According to PBE0-D3(BJ) on r²SCAN+rVV10 geometries, the reaction Ge-Se + HCl → Ge-Cl + H-Se of one molecule with one Ge-Se bond in a-GeSe₂ (one representative site, d(Ge–Se) = 2.36 Å, ∠Ge–Se–Ge = 102°, attacked Ge bound to 4 Se, leaving Se to 2 Ge) (remark: not checked against measurements; a learned potential made the glass) has a ΔE(free molecule + empty glass → pre-reaction complex) of 0.33 eV.

At the r²SCAN+rVV10 level, the reaction Si-O + H2 → Si-H + H-O of one molecule with one Si-O bond in a-La₂Si₂O₇ (one representative site: d(Si–O) = 1.63 Å, attacked Si neighbors 4 O, leaving O neighbors 1 Si + 2 La, ∠Si–O–X = 103°, 134° from this bond) (remark: not checked against measurements; a learned potential made the glass; other bonds change too; the search is unsure in glasses with a metal) shows a ΔE(free molecule + empty glass → pre-reaction complex) of 0.38 eV.

According to PBE0-D3(BJ) on r²SCAN+rVV10 geometries, the reaction Al-O + HBr → Al-Br + H-O of one molecule with one Al-O bond in a-Al₂SiO₅ (breaking one 1.92 Å bond picked so that both TS and product lie low in energy, where the target Al has 5 bonds to O and the outgoing O has 3 to Al, the breaking one meeting the others at 124° and 127°) (remark: not checked against measurements; a learned potential made the glass; the search is unsure in glasses with a metal) has a ΔE(free molecule + empty glass → pre-reaction complex) of -0.62 eV.

At the rev-vdW-DF2 on r²SCAN+rVV10 geometries level, the reaction B-O + HBr → B-Br + H-O of one molecule with one B-O bond in amorphous Si₂₈B₆P₄O₇₅ (BPSG, 3 B : 2 P : 14 Si) (for cleavage of one typical 1.36 Å bond between the B under attack (bound to 3 O) and the departing O (bound to 1 B and 1 Si, bond angle 137°)) (remark: not checked against measurements; the glass is a bond-switching model) shows a ΔE(free molecule + empty glass → pre-reaction complex) of 0.28 eV.

At the r²SCAN on r²SCAN+rVV10 geometries level, the reaction Si-O + HBr → Si-Br + H-O of one molecule with one Si-O bond in amorphous Si₄₀O₇₀ cell representing SiOₓ at x = 1.75 (one representative site, d(Si–O) = 1.62 Å, ∠Si–O–Si = 127°, attacked Si bound to 4 O, leaving O to 2 Si) (remark: not checked against measurements; the glass is a bond-switching model) shows a ΔE(free molecule + empty glass → pre-reaction complex) of 0.17 eV.

According to rev-vdW-DF2 on r²SCAN+rVV10 geometries, the reaction Nb-O + H2S → Nb-SH + H-O of one molecule with one Nb-O bond in a-Nb₂O₅ (one representative site, d(Nb–O) = 1.94 Å, ∠Nb–O–Nb = 166°, attacked Nb bound to 7 O, leaving O to 2 Nb) (remark: not checked against measurements; a learned potential made the glass; the search is unsure in glasses with a metal) has a ΔE(free molecule + empty glass → pre-reaction complex) of 0.47 eV.

At the PBE0-D3(BJ) on r²SCAN+rVV10 geometries level, the reaction Si-O + CH3OH → Si-OCH3 + H-O of one molecule with one Si-O bond in a-SiO₂ (1 OH per 6 Si, Si₃₆O₇₅H₆ supercell) (one representative site, d(Si–O) = 1.64 Å, ∠Si–O–Si = 132°, attacked Si bound to 4 O, leaving O to 2 Si) (remark: not checked against measurements; the glass is a bond-switching model; includes a lasting rearrangement of the glass) shows a ΔE(free molecule + empty glass → pre-reaction complex) of -0.40 eV.

At the PBE0-D3(BJ) on r²SCAN+rVV10 geometries level, the reaction Ge-Se + CH3OH → Ge-OCH3 + H-Se of one molecule with one Ge-Se bond in a-GeSe (one typical site, bond length 2.42 Å, attacked Ge bound to 3 Se and 1 Ge, leaving Se bound to 2 Ge with a bond angle of 93°) (remark: not checked against measurements; a learned potential made the glass) shows a ΔE(free molecule + empty glass → pre-reaction complex) of 1.03 eV.

At the PBE0-D3(BJ) on r²SCAN+rVV10 geometries level, the reaction Si-O + H2S → Si-SH + H-O of one molecule with one Si-O bond in H-free amorphous silicon oxycarbide with 9 at.% C (Si₄₂C₁₀O₆₄ model) (representative scissile bond of 1.67 Å, attacked Si center bearing 3 O and 1 C, departing O 2-fold coordinated by Si with a bond angle of 131°) (remark: not checked against measurements; the glass is a bond-switching model) shows a ΔE(free molecule + empty glass → pre-reaction complex) of -0.53 eV.

According to rev-vdW-DF2 on r²SCAN+rVV10 geometries, the reaction P-O + CH3OH → P-OCH3 + H-O of one molecule with one P-O bond in P-doped silica glass (PSG, atomic P/Si = 1/8, Si₃₂P₄O₇₄ supercell) (one representative site, d(P–O) = 1.58 Å, ∠P–O–P = 132°, attacked P bound to 4 O, leaving O to 2 P) (remark: not checked against measurements; the glass is a bond-switching model) has a ΔE(free molecule + empty glass → pre-reaction complex) of -0.15 eV.

At the r²SCAN on r²SCAN+rVV10 geometries level, the reaction Si-N + HCl → Si-Cl + H-N of one molecule with one Si-N bond in silicon-rich hydrogenated amorphous silicon nitride (SiN:H) with 13% H (modelled as Si52N56H16) (at one 1.78 Å bond picked for a low transition state, with the attacked Si bonded to 3 N and 1 Si, and the leaving N to 3 Si at angles of 103° and 113° to the bond) (remark: not checked against measurements; the glass is a bond-switching model) shows a ΔE(free molecule + empty glass → pre-reaction complex) of -0.09 eV.

According to rev-vdW-DF2 on r²SCAN+rVV10 geometries, the reaction Si-O + NH3 → Si-NH2 + H-O of one molecule with one Si-O bond in amorphous CaMgSi2O6 (at one 1.62 Å bond picked for a low transition state, with the attacked Si bonded to 4 O, and the leaving O to 1 Si, 2 Mg and 1 Ca at angles of 77°, 96° and 147° to the bond) (remark: not checked against measurements; a learned potential made the glass; other bonds change too; the search is unsure in glasses with a metal) has a ΔE(free molecule + empty glass → pre-reaction complex) of -0.27 eV.